[r2SCAN] Zn₃N₂ (Ia-3, no. 206): bulk modulus = 152 GPa
[r2SCAN] Ca2Mg2Zn15 (R-3m): bulk modulus = 72 GPa
[r2SCAN] Hf (P6/mmm, no. 191): bulk modulus = 112 GPa; vs observed: Hf (phase not stated): bulk modulus = 109 GPa (measurement temperature between 1 and 300 K)
[r²SCAN+rVV10] C₁₀H₉BrClNO₂ (P2₁, no. 4): bulk modulus = 16 GPa
[r2SCAN] Pb₂MgWO₆ (Fm-3m, no. 225): bulk modulus = 147 GPa
[r2SCAN] HoZn₃ (Pnma, no. 62): bulk modulus = 84 GPa
[r2SCAN] Ni₆Si₂B (P-62m, no. 189): bulk modulus = 235 GPa
[r2SCAN] CaLaPd₂In₄ (Amm2, no. 38): bulk modulus = 72 GPa
[r²SCAN+rVV10] alpha-ZrI₂: bulk modulus = 27 GPa
[r2SCAN] Mn₅C₂ (C2/c, no. 15): bulk modulus = 139 GPa
[r²SCAN+U] TiO (P1): bulk modulus = 156 GPa
[r²SCAN+rVV10] Lu(OH)₂Cl (P2₁/m, no. 11): bulk modulus = 65 GPa